- the reaction CH3CH* + O* → CH3C* + OH* on Cu(111): rev-vdW-DF2 (remark: not checked against measurements) ΔEr (each adsorbed species calculated separately) -0.39 eV
- surface reaction CH3C(O)CC(CH3)O_ads → CH3CCC(CH3)O_ads + O_ads on NiAl(110), Al/Ni termination: r2SCAN+rVV10//rev-vdW-DF2 (remark: not checked against measurements) ΔEr (each adsorbed species calculated separately) -0.39 eV
- pristine Mo(110), reaction MoCl5 → MoCl4* + Cl* at a full inhibitor layer of pyrrole (bound by pyrrole → C4H4N* + ½ H2; 4.6 per nm²), less one molecule per cell,, surface cell area 1.54 nm²: rev-vdW-DF2//r2SCAN+rVV10 (remark: not checked against measurements; other bonds change too; the inhibitors move aside, over an unknown barrier) reaction energy from the separated reactants to the adsorbed products -2.88 eV
- (110) surface of tungsten carrying 3.5 Cl per nm² on the terrace, etch step *WOCl + *Cl → WOCl2(g) (the W is an adatom, and takes Cl from the terrace), 1.13 nm² supercell: RPBE//r2SCAN+rVV10 (remark: not checked against measurements) surface reaction energy before product desorption 0.86 eV, reaction energy with the product kept adsorbed in its lowest-energy geometry found 0.52 eV
- the reaction BH2OC(CH3)(CHC(CH3)(O))* → BHOC(CH3)(CHC(CH3)(O))* + H* on Ru(10-11): RPBE//rev-vdW-DF2 (remark: not checked against measurements) ΔEr (each adsorbed species calculated separately) -0.26 eV
- surface reaction CpAl(CH3CH(CH2)CH3)2(ads) → CpAl(CH3CH(CH2)CH3)(ads) + CH3CH(CH2)CH3(ads) on Al/Sc-terminated Al3Sc(111): rev-vdW-DF2 (remark: this method puts whole depositions too far uphill) ΔEr (each adsorbed species calculated separately) -0.16 eV
- conversion of NH2* + O* into NH* + OH* on the Si-terminated IrSi(011) slab (bulk cell with b < a < c): r2SCAN+rVV10//rev-vdW-DF2 (remark: not checked against measurements) ΔEr (each adsorbed species calculated separately) -0.08 eV
- reaction Ti(CH3)* → Ti* + CH3* on Si-terminated C54-TiSi2(111): RPBE//rev-vdW-DF2 (remark: this method puts whole depositions too far uphill) ΔEr (each adsorbed species calculated separately) 0.26 eV
- hydroxylated α-Al2O3(0001), with 5.1 terminal OH and 5.1 bridging OH per nm², reaction O-H* + HfCl4 → O-HfCl3* + HCl (first ligand exchange), cell area 1.37 nm²: HSE06-D3(BJ)//r2SCAN+rVV10 (remark: not checked against measurements) overall reaction energy ΔE (isolated reactants → isolated products) -0.61 eV, pre-desorption reaction energy E_rxn (vs. separated reactants) -0.82 eV, desorption energy E_des of the gaseous product 0.21 eV
- the reaction Ni(iPr-dad)* → Ni* + iPr-dad* on Si-terminated NiSi2(111), iPr-dad: 1,4-diisopropyl-1,4-diazabutadiene: r2SCAN+rVV10//rev-vdW-DF2 (remark: this method puts whole depositions too far uphill) ΔEr (each adsorbed species calculated separately) -0.31 eV
- bond scission of adsorbed SiCl2OCH3 that gives CH3O* and SiCl2* on the Si-terminated (10-12) surface of TaSi2: r2SCAN+rVV10//rev-vdW-DF2 (remark: not checked against measurements) ΔEr (each adsorbed species calculated separately) 0.32 eV
- step RuHCl3* + H* → RuCl3* + H2* on RuAl(100) with Al termination: r2SCAN+rVV10//rev-vdW-DF2 (remark: this method puts whole depositions too far uphill; a bond is so stretched that an adsorbate may be little more than its pieces) ΔEr (each adsorbed species calculated separately) 1.28 eV
- OH-terminated amorphous TiO2 (4.1 OH nm⁻²), reaction O-[C3H9Si]* + MoCl5 → O-MoCl4* + [C3H9Si]Cl at a full inhibitor layer of (dimethylamino)trimethylsilane (bound by SiMe3(NMe2) + H* → SiC3H9* + C2H7N; 3.4 per nm²), less one molecule per cell,, surface cell area 1.46 nm²: rev-vdW-DF2//r2SCAN+rVV10 (remark: not checked against measurements; one patch of a glass that a learned potential made; the separated products may be too high) overall reaction energy, separated reactants to separated products -1.04 eV
- reaction NiO(Cp)* → NiO* + (Cp)* on Ni(111): r2SCAN+rVV10//rev-vdW-DF2 (remark: this method puts whole depositions too far uphill) ΔEr (each adsorbed species calculated separately) 0.17 eV
- amorphous phase of ZrO2, reaction Zr-O + H2 → Zr-H + H-O of one molecule with one Zr-O bond, attack on Zr bonded to 6 O, cleaving one typical 2.13 Å bond to O that links 3 Zr, at 110° and 143° to that bond: r2SCAN+rVV10 (remark: this method missed its lab check on reaction energies; a learned potential made the glass; other bonds change too; the search is unsure in glasses with a metal; the attacked bond doesn't fully break) ΔEr with respect to the isolated gas molecule and the empty glass host (exothermic if < 0) 1.54 eV
- amorphous Si3N4 film surface with NH2 and NH site densities of 4.3 and 4.3 nm⁻², respectively, reaction N-H* + Ru(EtCp)(dmpd) → N-Ru(EtCp)* + Hdmpd (Ru(EtCp)(dmpd) = (2,4-dimethylpentadienyl)(ethylcyclopentadienyl)ruthenium) at a full inhibitor layer of acetylacetone (enol) (bound by Hacac + NH2* → C5H7O2* + NH3; 3.4 per nm²), less one molecule per cell,, surface cell area 1.16 nm²: optB88-vdW//r2SCAN+rVV10 (remark: not checked against measurements; its edge-sharing tetrahedra may be unusually reactive; one patch of a glass that a learned potential made; the separated products may be too high; the slab has a lower form) overall reaction energy, separated reactants to separated products 1.50 eV
- GaN(0001) surface with hydrogen adatoms, reaction In(CH3)3(g) + H* → In(CH3)2* + CH4(g) (exchange with a surface group; the molecule's C atom bonds to the surface group's H atom, and the rest of the molecule stays on the surface) at a surface Ga atom, three-quarters of the surface atoms H-terminated, A = 1.05 nm² per cell: RPBE//r2SCAN+rVV10 (remark: not checked against measurements; other bonds change too; the product isn't quite the equation's) reaction energy ΔE, separated reactants → separated products 0.54 eV, pre-desorption reaction energy, from separated reactants to adsorbed products 0.62 eV, E_des of the gaseous product -0.08 eV
- otherwise clean Si0.5Ge0.5(001)-2×1 with its in-plane lattice constant fixed to that of Si (strain −2.0%), reaction SiH2Cl* → SiHCl* + H* (decomposition of an adsorbed fragment; the group's H moves to a surface Si atom that is two bonds from its site, and its Si atom bonds to a surface Ge atom that is two bonds from its site) at the two atoms of one dimer (Si-SiH2Cl and Si-Cl), 2.36 nm² supercell: RPBE//r2SCAN+rVV10 (remark: not checked against measurements; a state with two lone dangling bonds may have a lower, spin-polarized form; one random arrangement of the alloy) net energy change on reaction, ΔE 0.03 eV
- surface reaction SiO_ads → O_ads + Si_ads on the mixed Co–Si termination of CoSi(100): rev-vdW-DF2 (remark: not checked against measurements) ΔEr (each adsorbed species calculated separately) 0.48 eV
- the reaction CH3CH2CH2CH* → CH3CH2CH2C* + H* on Al/Rh-terminated RhAl(110): rev-vdW-DF2 (remark: not checked against measurements) ΔEr (each adsorbed species calculated separately) -0.15 eV
- reaction TiCpCl* → TiCl* + (Cp)* on Al-terminated Al3Ti(110): RPBE//rev-vdW-DF2 (remark: this method puts whole depositions too far uphill) ΔEr (each adsorbed species calculated separately) 0.94 eV
- the reaction AlH(CH3)2Cl* + Ti(CH3)Cl2* → Ti(CH3)2Cl2* + AlH(CH3)Cl* on Al-terminated γ-TiAl(110): r2SCAN+rVV10//rev-vdW-DF2 (remark: this method puts whole depositions too far uphill; a bond is so stretched that an adsorbate may be little more than its pieces; the energy of spin polarization is rev-vdW-DF2's; the slab's lower magnetic state isn't used) ΔEr (each adsorbed species calculated separately) -0.34 eV
- a-MoO3 surface (4.1 OH nm⁻²) representing the native oxide of molybdenum, reaction SiMe2(NMe2)2 → SiC6H18N2(H)* (in which the surface's O-H bond parts, with what it took from the surface in brackets; SiMe2(NMe2)2 = bis(dimethylamino)dimethylsilane), surface cell area 1.46 nm²: ωB97M-V//r2SCAN+rVV10 (remark: not checked against measurements; one patch of a glass that a learned potential made) reaction energy from the separated reactants to the adsorbed products -1.52 eV
- amorphous Si2N2O with 1.7 NH2, 3.4 OH and 3.4 NH per nm², reaction N-H* + BCl3 → N-BCl2* + HCl, 1.18 nm² cell: r2SCAN+rVV10 (remark: not checked against measurements; its edge-sharing tetrahedra may be unusually reactive; one patch of a glass that a learned potential made; the slab has a lower form) overall reaction energy, separated reactants to separated products -0.43 eV
- Pt(111), with a quarter layer of O in fcc hollows (2×2), reaction RuCp2 → C10H9Ru* + H* (dissociative adsorption), 1.07 nm² supercell: r2SCAN+rVV10 (remark: not checked against measurements; its electronic state is in doubt) reaction energy relative to the separated reactants -1.22 eV, energy of reaction from isolated reactants to product, at the best site identified -1.65 eV
- CH3N(ads) → CH2N(ads) + H(ads) on the Ir(111) surface: RPBE//rev-vdW-DF2 (remark: not checked against measurements) ΔEr (each adsorbed species calculated separately) 0.33 eV
- amorphous Si40O70 (SiOₓ, x = 1.75), reaction Si-O + H2O → Si-OH + H-O of one molecule with one Si-O bond, at one 1.64 Å bond picked for a low transition state and for a low product, with the attacked Si bonded to 3 O and 1 Si, and the leaving O to 2 Si at an angle of 139° to the bond: rev-vdW-DF2 on r2SCAN+rVV10 geometries (remark: the same calculation in r2SCAN+rVV10 missed its lab check on reaction energies; the glass is a bond-switching model) ΔEr with respect to the isolated gas molecule and the empty glass host (exothermic if < 0) -0.49 eV
- amorphous phase of MgSiO3, reaction Mg-O + HF → Mg-F + H-O of one molecule with one Mg-O bond, at one representative 2.03 Å Mg–O bond, attacked Mg coordinated by 5 O, leaving O by 1 Si and 2 Mg at 121° and 124° to that bond: r2SCAN on r2SCAN+rVV10 geometries (remark: the same calculation in r2SCAN+rVV10 missed its lab check on reaction energies; a learned potential made the glass; other bonds change too; the search is unsure in glasses with a metal; the molecule falls apart with no barrier; the attacked bond doesn't fully break) ΔEr with respect to the isolated gas molecule and the empty glass host (exothermic if < 0) -0.50 eV
- SiOCH, modeled as methylated amorphous SiO2 with 2.8 Si-CH3 and 1.4 OH per nm², reaction O-[C3H9Si]* + SiH2(NEt2)2 → O-SiH2(NEt2)* + [C3H9Si]NEt2 (SiH2(NEt2)2 = bis(diethylamino)silane) at a full inhibitor layer of (dimethylamino)trimethylsilane (bound by SiMe3(NMe2) + H* → SiC3H9* + C2H7N; 0.7 per nm²), surface cell area 1.45 nm²: ωB97M-V//r2SCAN+rVV10 (remark: not checked against measurements; one patch of a glass that a learned potential made; the slab may have a lower form) reaction energy from the separated reactants to the adsorbed products -0.64 eV, overall reaction energy, separated reactants to separated products 0.04 eV
- (110) surface of niobium carrying 0.8 Cl per nm² on the terrace, etch step *NbOCl + *Cl → NbOCl2(g) (the Nb is an adatom, and takes Cl from the terrace), 1.23 nm² supercell: rev-vdW-DF2//r2SCAN+rVV10 (remark: not checked against measurements; the open-shell product is less sure) ΔE to the separated products 5.45 eV, desorption energy (E_des) of the gas-phase product 5.18 eV
- pristine Co(0001), reaction C4H9S* → C4H8 + SH* at a full inhibitor layer of butanethiol (bound by BuSH → C4H9S* + ½ H2; 6.1 per nm²), surface cell area 1.47 nm²: rev-vdW-DF2//r2SCAN+rVV10 (remark: r2SCAN+rVV10 missed its lab check on layers' densities and losses) reaction energy to the adsorbed products 0.90 eV, reaction energy ΔE, products fully separated 1.32 eV, product desorption energy 0.42 eV
- otherwise H-covered Ge(001)-2×1, strained by −3.0% in its plane, reaction Cl* + H* → HCl(g) (recombinative desorption) at neighbouring atoms of two dimers in one row (Ge-Cl and Ge-H), 2.41 nm² cell: RPBE//r2SCAN+rVV10 (remark: not checked against measurements) E_rxn to fully separated products 1.62 eV, ΔE_rxn (adsorbed products, before desorption) 1.63 eV, E_des of the gaseous product -0.01 eV